Simulation summary

Formula, Space group, System, Functional, Result
cubic SrHfO3, #221, "neutral Sr vacancy, 40-atom simulation cell", PBE, mean radial shift ⟨Δr⟩ of the defect's first neighbours (negative if inward) 0.150 Å; largest displacement magnitude among host-lattice atoms 0.150 Å
CdCr2Se4 spinel, -, "neutral Se interstitial, 28-atom simulation cell, with respect to the elemental phases", PET-OMat-S (machine-learned potential), formation energy E_f 1.66 eV